First-principles data

Task: estimate the PET-MAD-S 1.6 (machine-learned potential) result for RaLi2SiS4 in I-42m.
Answer: volume 23 Å³/atom